Computed values

* K2PbMnBr6 (space group R-3): r2SCAN+U+rVV10 net magnetization 0.00 μB/atom
* Mn14FeCo (space group P4/mmm): r2SCAN PDOS(EF) of manganese 3d orbitals per eV per atom of Mn 0.50, PDOS(EF) of iron 3d orbitals per eV per atom of Fe 0.53, PDOS(EF) of cobalt 3d orbitals per eV per atom of Co 0.33
* Fe4Hf5Rh (space group P4/mmm): r2SCAN theoretical band-gap energy (incl. SOC) 0.00 eV
* H6InNO6P2 (space group P6_3mc): r2SCAN+rVV10 energy separation ΔE to the next valence band 0.00 eV
* defect chalcopyrite CdGa2S4: r2SCAN energy separation ΔE to the next valence band 0.00 eV
* TiPtZn (space group P-3m1): r2SCAN interband ε2 at 3 eV 9.4, interband ε2 at 5 eV 12
* Cu8Mg3Y (space group R3m): r2SCAN average volume per atom 14.7 Å3/atom
* BaCaAmSbO6 (space group C2/c): r2SCAN 5p-projected electron count per Ba site in the occupied bands 5.9, Ba 5p-band center vs. VBM (occupied states) -12.56 eV, 6d-projected electron count per Am site in the occupied bands 1.3, Am 6d-band center vs. VBM (occupied states) -4.52 eV, 5f-projected electron count per Am site in the occupied bands 6.3, Am 5f-band center vs. VBM (occupied states) -0.79 eV
* RbGd(SO4)2·H2O (space group P2_1/c): r2SCAN theoretical smallest direct band-gap energy Eg,dir 4.65 eV
* BaSc2Se4 (space group Cmcm): r2SCAN+rVV10 CBM effective mass 0.53 m0
* C21H14IN (space group P-1): r2SCAN+rVV10 E_f 0.08 eV atom⁻¹
* Ti5Ge2Si2 (space group Cmce): r2SCAN volume magnetization μ0M 0.071 T, P(EF) -9 %